DFT results

Crystal & Space group & Case & experiment & Functional & Remark & Electron affinity [eV] \\
\hline
HfSSe & - & sheet & - & PBE & - & 5.08 \\
ordered Hf0.5Zr0.5NCl & C2/m, No. 12 & 2D sheet, 2 layers & - & rev-vdW-DF2 & - & 4.79 \\
baddeleyite (zirconium oxide) & - & (010) slab, 5.2 Å film & ZrO2 (phase not stated): electron affinity = 2.07 eV & PBE & - & 1.02 \\
TiO2-II & Pbcn & (001) surface, 9.8 Å film & TiO2 (phase not stated): electron affinity = 4.1 eV (from conduction band minimum versus vacuum) & PBEsol & - & 4.45 \\
SnHfO4 & I41md, No. 109 & (110) slab, 9.7 Å film & - & LDA & - & 5.79 \\
2H-zinc(II) sulfide & - & (10-10) slab, 10.0 Å film & ZnS (phase not stated): electron affinity = 3.9 eV (300 K) & r2SCAN & - & 3.55 \\
hexagonal yttrium(III) oxide & P-3m1, No. 164 & (11-20) slab, 7.3 Å film & Y2O3 (Ia-3): electron affinity = 1.84 eV & PBEsol & - & 1.64 \\
3R-tungsten disulphide & R3m, No. 160 & 2D sheet, 1 layer & - & optB88-vdW & - & 4.21 \\
rhombohedral chromium(III) bromide & - & 2D sheet, 1 layer & - & LDA & - & 4.98 \\
Rh2O3 & R-3c & (0001) surface, 9.2 Å film & - & r2SCAN & - & 4.45 \\
2H-tin(IV) sulfide & P-3m1, No. 164 & 2D sheet, 4 layers & SnS2 (P-3m1): electron affinity = 4.24 eV & r2SCAN+D3(BJ) & - & 5.19 \\
zinc-blende Si0.5Ge0.5 & - & (110) slab, 9.9 Å film, hydrogen-capped & - & HSEsol & - & 3.30 \\
B2Te5 & I4/m, No. 87 & (100) slab, 7.6 Å film & - & PBEsol & - & 4.14 \\
ordered Mg0.5Zn0.5O & C2/m, No. 12 & (010) slab, 7.5 Å film & - & HSE06 & - & 3.19 \\
Sc2GaN3 & Immm, No. 71 & (010) slab, 9.0 Å film & - & PBE & - & 3.09 \\
ordered Cd0.5Zn0.5Se & R3m, No. 160 & (11-20) slab, 8.1 Å film & - & LDA & - & 4.36 \\
W2MoS5Se & Cm & sheet, 2 layers & - & r2SCAN+D3(BJ) & doubtful & 3.90 \\
lanthanum yttriate & R32, No. 155 & (10-10) slab, 3.5 Å film & - & PBEsol & - & 1.73 \\
In2SbBi & - & (11-20)-cut slab, about 7 Å thick ({110} on the underlying cubic axes), with P for the outermost Bi & - & LDA & - & 4.67 \\
chalcopyrite magnesium silicon arsenide & - & (110) slab, 12.6 Å film & - & r2SCAN & - & 4.31 \\
Cr2F3Cl3 & R3, No. 146 & 2D sheet, 2 layers & - & LDA+U & doubtful & 5.06 \\
ilmenite-type magnesium metagermanate & R-3, No. 148 & (11-20) slab, 7.4 Å film & - & LDA & - & 4.71 \\
LiO4I & I41/a, No. 88 & 2D sheet, 5 layers & - & LDA & - & 7.20 \\
Sb8Se6Te5S & - & sheet & - & HSE06 & doubtful & 3.86 \\
MoTe4Br & P-1, No. 2 & 2D sheet, 1 layer & - & r2SCAN+D3(BJ) & - & 4.04 \\
ordered AlSe0.5S0.5 & P63mc, No. 186 & 2D sheet, 2 layers & - & PBE+D3 & doubtful & 4.07 \\
caesium iodide & Fm-3m, No. 225 & (001) slab, 15.3 Å film & CsI (Pm-3m): electron affinity = 0.1 eV & LDA & - & 1.32 \\
ordered WSe1.5S0.5 & Cm, No. 8 & 2D sheet, 1 layer & - & LDA & - & 3.97 \\
ordered Ge0.25Si0.75 & R3m, No. 160 & (11-20) slab, 3.9 Å film, hydrogen-capped & - & HSE06@PBE & - & 2.60 \\
Si5C & I-4m2, No. 119 & (100) slab, 7.1 Å film, hydrogen-capped & - & LDA & - & 3.81 \\
ordered Mg0.25Cd0.25Zn0.5S & Cm, No. 8 & (010) slab, 5.9 Å film & - & PBEsol & - & 3.57 \\
gallium(III) arsenide & - & (110) slab, 18.3 Å film & electron affinity = 4.07 eV (single crystal, (110) face, photoelectric threshold minus gap) & PBEsol & - & 4.33 \\